Ni(C2H4)Cl surface species on a NiAl(100) slab with aluminum termination was studied in rev-vdW-DF2, where its C–C bond distance in the adsorbate equals 1.56 angstrom and its nickel–chlorine bond length in the adsorbate equals 2.34 angstrom.
Within rev-vdW-DF2, CH3CH(CH3)OH* on N(CH3)2-precovered Mo(110), 4.5 N(CH3)2 nm⁻² (lateral cell area: 1.12 nm²) is found to have a C–C bond distance in the adsorbate of 1.52 angstrom and a carbon–oxygen bond length in the adsorbate of 1.44 angstrom.